DFT results

Within PBEsol+SOC, SrAsH (P21/m) (remark: without LO-TO splitting) is found to have a highest-frequency Γ mode without LO–TO splitting of 1861 cm^-1.

TiCrNiAl (F-43m) (+2.4% [001] uniaxial strain, lateral dimensions fixed) was studied in WC, where its net magnetization equals 0.51 μB/atom.

Ag2CuIn (Pmmm) was studied in HSE06, where its volume per atom equals 17.3 A^3/atom.

Within HSE06, CdSiN2 (I-42d) (-1.2% biaxial strain in the (001) plane) is found to have a theoretical band gap Eg of 3.07 eV.

RuIrNi2Al4 (Pmm2) was studied in PBEsol+DMFT, where its largest persistent d-electron local moment in the paramagnet equals 0.098 μB, its highest instantaneous on-site magnetic moment of the d electrons equals 1.348 μB and its quasiparticle mass enhancement factor m*/mb equals 1.177.

Within PBEsol, Sc3PtGa5 (P-62m) is found to have a ρ(300 K) of 26.4 μΩ cm.

Within LDA, InGaAl2N4 (R3m) is found to have a theoretical band gap Eg of 1.15 eV.

Within r2SCAN, AgIn2BiS2 (I-4m2) (remark: metallic, and in good metals electrons carry most of the heat; the lattice part leaves out scattering by electrons, so may be too high) is found to have a direction-averaged lattice contribution to the thermal conductivity at 300 K of 0.910 W/m-K, an in-plane (⊥ c) lattice thermal conductivity at 300 K of 1.125 W/m-K and an isotopically pure lattice thermal conductivity κ_pure at 300 K, averaged over x, y and z of 0.911 W/m-K.

MgPb3Sn2Se6 (P3m1) was studied in PET-OMAD-S (machine-learned potential) (remark: without LO-TO splitting), where its highest-frequency Γ mode without LO–TO splitting equals 229 cm^-1.

Within PBEsol, Ba2MgAu (P4/mmm) is found to have a min. optical phonon freq. at Γ (imag. as negative) of 52.41 cm^-1.

Y3Co2Pd (P4/mmm) was studied in optB86b-vdW, where its net magnetization equals 0.18 μB/atom.

Ga5AlP4As2 (P3m1) was studied in r2SCAN, where its min. optical phonon freq. at Γ (imag. as negative) equals 44.97 cm^-1.

Within r2SCAN, BaSr2CdTe4 (P2/m) is found to have a volume per atom of 37.2 A^3/atom.

LuCo4Ga (F-43m) was studied in r2SCAN, where its net magnetization equals 1.07 μB/atom.

Within DD-RSH-CAM, NaLiZrSe3 (C2/m) (+0.8% (001) biaxial strain) is found to have a theoretical Eg^dir of 2.520 eV.

Within r2SCAN, Ca2InSn (P4/mmm) is found to have an average DOS within approximately ±0.2 eV of the Fermi level of 0.323 states/eV per atom.